Computed values

Pca2₁ HfO2 with 6.25% Ti on the cation sites (polar-phase (001) in-plane lattice, ε∥ = -3%, this phase in its lowest-energy epitaxial orientation, single quasirandom Hf30Ti2O64 supercell) was studied in r²SCAN+rVV10, where its CN_eff(Ti) equals 6.1, its d_mean(Ti), bond length equals 2.017 Å, its CN_eff(Hf) equals 6.8, its d_mean(Hf), bond length equals 2.121 Å, its CN_eff(O) equals 3.4 and its d_mean(O), bond length equals 2.111 Å. Pca2₁ Hf0.5Zr0.5O2 with 6.25% Ti on the cation sites ((111) film, -2% biaxial strain, one Hf15Zr15Ti2O64 SQS) was studied in r²SCAN+rVV10, where its CN_eff(Ti) equals 6.2, its d_mean(Ti), bond length equals 2.018 Å, its CN_eff(Hf) equals 6.8, its d_mean(Hf), bond length equals 2.116 Å, its CN_eff(Zr) equals 6.8 and its d_mean(Zr), bond length equals 2.128 Å.